| Crystal | Case | Theory | Remark | Result |
|---|---|---|---|---|
| the reaction Al(Me-amd)(CH3)2* → Al(Me-amd)(CH3)* + CH3* on Al-terminated RuAl(100) | Me-amd: N,N'-dimethylacetamidinate | r2SCAN+rVV10//rev-vdW-DF2 | this method puts whole depositions too far uphill | reaction energy with each species adsorbed separately 0.48 eV |
| the reaction AlCpCl2* → AlCl2* + (Cp)* on Al-terminated Al3Ta(110) | - | optB88-vdW//rev-vdW-DF2 | this method puts whole depositions too far uphill | reaction energy with each species adsorbed separately 0.48 eV |
| Rh(111) surface reaction step Al(CH3)3(s) + RhF6(s) → Al(CH3)3F(s) + RhF5(s), with (s) denoting an adsorbed surface species | - | r2SCAN+rVV10//rev-vdW-DF2 | this method puts whole depositions too far uphill; the energy of spin polarization is rev-vdW-DF2's; a bond is so stretched that an adsorbate may be little more than its pieces; a pose with a barely broken bond is lower; the slab's lower magnetic state isn't used | reaction energy with each species adsorbed separately -1.53 eV |
| bare Mo(110) | reaction [C5H7O2]* + Ru(tmm)(CO)3 → [C5H7O2]Ru(tmm)(CO)2* + CO (Ru(tmm)(CO)3 = tricarbonyl(trimethylenemethane)ruthenium) at a full inhibitor layer of acetylacetone (enol) (bound by Hacac → C5H7O2* + ½ H2; 3.3 per nm²), 1.54 nm² cell | r2SCAN+rVV10 | not checked against measurements | energy change of reaction from isolated reactants to adsorbed products 2.21 eV; overall energy change of reaction from isolated reactants to isolated products 2.24 eV |
| m-HfO2(-111) surface with mixed hydroxylation, 2.3 bridging and 2.3 terminal OH per nm² | reaction O-H* + ZrCl4 → O-ZrCl3* + HCl (first ligand exchange), 1.31 nm² cell | r2SCAN+rVV10 | not checked against measurements | reaction energy after desorption of the gaseous product, relative to the separated reactants -1.77 eV; reaction energy from separated reactants to adsorbed products, before desorption -2.42 eV; ΔE_des of the gaseous product 0.65 eV |
| the reaction COH* → CO* + H* on Al/Sc-terminated Al3Sc(111) | - | rev-vdW-DF2 | not checked against measurements | reaction energy with each species adsorbed separately -0.99 eV |
| AlH(CH3)Br* → AlHBr* + CH3* on Al-terminated γ-TiAl(110) | - | optB88-vdW//rev-vdW-DF2 | this method puts whole depositions too far uphill | reaction energy with each species adsorbed separately 0.38 eV |
| the reaction Ru(acac)* + H* → Ru* + Hacac* on Ru(10-15) | Hacac: acetylacetone (enol), acac: acetylacetonate | rev-vdW-DF2 | this method puts whole depositions too far uphill | reaction energy with each species adsorbed separately 0.52 eV |
| amorphous SiO2 surface bearing 4.1 OH groups per nm² | reaction [C2H3O2]* + Hf(OtBu)4 → OtBu* + [C2H3O2]Hf(OtBu)3 (Hf(OtBu)4 = tetrakis(tert-butoxo)hafnium) at a full inhibitor layer of acetic acid (bound by AcOH + OH* → C2H3O2* + H2O; 3.4 per nm²), 1.45 nm² cell | ωB97M-V//r2SCAN+rVV10 | not checked against measurements; one patch of a glass that a learned potential made; the slab has a lower form | energy change of reaction from isolated reactants to adsorbed products -1.41 eV; overall energy change of reaction from isolated reactants to isolated products -0.17 eV |
| clean TiN(100) surface | reaction [C2H3O2]* + MoO2Br2 → Br* + [C2H3O2]MoO2Br* at a full inhibitor layer of acetic acid (bound by AcOH → C2H3O2* + ½ H2; 5.6 per nm²), 1.78 nm² cell | r2SCAN+rVV10 | not checked against measurements; in the adsorbed product the ligand only bridges to the surface | energy change of reaction from isolated reactants to adsorbed products -0.33 eV |
| H-terminated Si(001)-(2×1) | reaction H* + H* → H2(g) (recombinative desorption) at the two atoms of one dimer (Si-H and Ge-H), 2.36 nm² cell | rev-vdW-DF2//r2SCAN+rVV10 | not checked against measurements; other bonds change too; the surface rearranged as it relaxed | reaction energy to the separated products 1.52 eV; ΔE_r to the adsorbed product state, prior to desorption 1.46 eV; ΔE_des of the gaseous product 0.06 eV |
| otherwise H-covered Si(001)-2×1 | reaction SiH2* → Si* + H2(g) (elimination from an adsorbed fragment; the group's H leaves with one of its own H atoms) bridging the two atoms of one dimer (Si and Si), 2.36 nm² cell | r2SCAN+rVV10 | not checked against measurements | reaction energy to the separated products 1.75 eV; ΔE_r to the adsorbed product state, prior to desorption 1.72 eV; ΔE_des of the gaseous product 0.03 eV |
| the reaction CH3NH* → CH2NH* + H* on Si-terminated C54-TiSi2(111) | - | RPBE//rev-vdW-DF2 | not checked against measurements | reaction energy with each species adsorbed separately 0.50 eV |
| amorphous HfSiO4 | reaction Hf-O + H2 → Hf-H + H-O of one molecule with one Hf-O bond, at one 2.24 Å bond picked as typical, with the attacked Hf bonded to 6 O, and the leaving O to 1 Si and 2 Hf at angles of 104° and 127° to the bond | PBE0-D3(BJ) on r2SCAN+rVV10 geometries | the same calculation in r2SCAN+rVV10 missed its lab check on reaction energies; a learned potential made the glass; other bonds change too; the search is unsure in glasses with a metal; the attacked bond doesn't fully break | reaction energy ΔE referenced to the isolated molecule and the bare glass, negative if favorable 1.30 eV |
| Si2Cl6(a) → 2 SiCl3(a) over the Ni/Si-terminated NiSi(111) facet | - | rev-vdW-DF2 | not checked against measurements | reaction energy with each species adsorbed separately -1.79 eV |
| bimolecular step Ti(N(CH3)2)2Cl2(ad) + AlH3(ad) → Ti(N(CH3)2)2Cl(ad) + AlH3Cl(ad) on the Al-terminated Al3Ti(110) slab | - | rev-vdW-DF2 | this method puts whole depositions too far uphill | reaction energy with each species adsorbed separately 0.00 eV |
| amorphous Si3N4 with surface densities of 4.3 NH2 and 4.3 NH per nm² | reaction CF3COOH → C2O2F3* + H*, 1.16 nm² cell | rev-vdW-DF2//r2SCAN+rVV10 | not checked against measurements; its edge-sharing tetrahedra may be unusually reactive; one patch of a glass that a learned potential made; the slab has a lower form | energy change of reaction from isolated reactants to adsorbed products -1.35 eV |
| clean W(110) | reaction Mo(C6H6)2 → C12H11Mo* + H* (by C-H scission), 1.13 nm² cell | RPBE//r2SCAN+rVV10 | not checked against measurements; a structure isn't fully relaxed | energy change from isolated reactants to adsorbed products, surface annealed -1.54 eV |
| AlH3I* → AlH3* + I* on Cu(111) | - | RPBE//rev-vdW-DF2 | this method puts whole depositions too far uphill; a bond is so stretched that an adsorbate may be little more than its pieces | reaction energy with each species adsorbed separately -0.10 eV |
| amorphous WO3 with 4.1 × 10¹⁴ OH/cm² (model of W native oxide) | reaction MoCl5 → MoCl4* + Cl*, 1.46 nm² cell | r2SCAN+rVV10 | not checked against measurements; one patch of a glass that a learned potential made | energy change of reaction from isolated reactants to adsorbed products -1.09 eV |
| dissociation of adsorbed B2 into 2 B adatoms on the Si-terminated NiSi2(111) surface | - | r2SCAN+rVV10//rev-vdW-DF2 | not checked against measurements | reaction energy with each species adsorbed separately 1.49 eV |
| PtF6* ⟶ PtF5* + F* at the Si-terminated (011) facet of PtSi (lattice constants b < a < c) | - | optB88-vdW//rev-vdW-DF2 | this method puts whole depositions too far uphill | reaction energy with each species adsorbed separately -2.47 eV |
| CH3CH(CH3)OH* → CH3CH(CH2)OH* + H* on Ni(111) | - | optB88-vdW//rev-vdW-DF2 | not checked against measurements | reaction energy with each species adsorbed separately 0.21 eV |
| otherwise clean silicon(001)-2×1 with one phosphorus atom in the nearest like top site not bonded to the site | reaction H* + H* → H2(g) (recombinative desorption) at neighbouring atoms of two dimers in one row (Si-H and Si-H), 2.36 nm² cell | RPBE//r2SCAN+rVV10 | not checked against measurements; a bare dimer is flat rather than buckled in some state | reaction energy to the separated products 1.47 eV; ΔE_r to the adsorbed product state, prior to desorption 1.92 eV |
| InN(0001)-(2×2) with N_ad atoms on an otherwise H-covered surface | reaction NH2* + H* → NH3(g) (recombinative desorption) at an adatom and the nearest rest atom (N-H and In-NH2), 1.30 nm² cell | HSE06-D3(BJ)//r2SCAN+rVV10 | not checked against measurements | ΔE_r to the adsorbed product state, prior to desorption 1.68 eV |
| hydroxylated α-Al2O3(0001), with 15.3 bridging OH per nm² | reaction OH* + EtSH → SEt* + H2O (surface group's replacement), 1.37 nm² cell | HSE06-D3(BJ)//r2SCAN+rVV10 | not checked against measurements; the product isn't quite the equation's | reaction energy after desorption of the gaseous product, relative to the separated reactants 2.37 eV; reaction energy from separated reactants to adsorbed products, before desorption 1.52 eV; ΔE_des of the gaseous product 0.85 eV |
| formation of cyclo[C(CC)CCHCHCH]* and H* from cyclo[C(CCH)CCHCHCH]* on the CoAl(110) facet with Al/Co termination | - | RPBE//rev-vdW-DF2 | not checked against measurements | reaction energy with each species adsorbed separately 0.23 eV |
| reaction C2* → 2 C* on Co/Si-terminated CoSi(100) precovered with 15.4 Si per nm² | 1.17 nm² cell | r2SCAN+rVV10//rev-vdW-DF2 | not checked against measurements; the surface itself rearranges; the slab's lower magnetic state isn't used | reaction energy with each species adsorbed separately -0.81 eV |
| scission of surface-bound AlH(CH3) into surface-bound AlH and CH3 on the Al/Ir termination of IrAl(110) | - | RPBE//rev-vdW-DF2 | this method puts whole depositions too far uphill; a bond is so stretched that an adsorbate may be little more than its pieces | reaction energy with each species adsorbed separately 1.03 eV |
| fragmentation of adsorbed Nb(CH3O)5 into Nb(CH3O)4 and CH3O adspecies on Si-terminated NbSi2(10-12) | - | RPBE//rev-vdW-DF2 | this method puts whole depositions too far uphill | reaction energy with each species adsorbed separately -0.76 eV |
| NH2* decomposition into NH* and H* on iridium (111) precovered with 7.8 NH nm⁻² | 1.03 nm² cell | RPBE//rev-vdW-DF2 | not checked against measurements | reaction energy with each species adsorbed separately 0.74 eV |
| transfer of one iodine atom from adsorbed Mo(NH)I3 to the Mo/N-terminated β-Mo2N(001) surface to leave adsorbed Mo(NH)I2 | - | rev-vdW-DF2 | this method puts whole depositions too far uphill; the program warned about an electronic state | reaction energy with each species adsorbed separately -0.60 eV |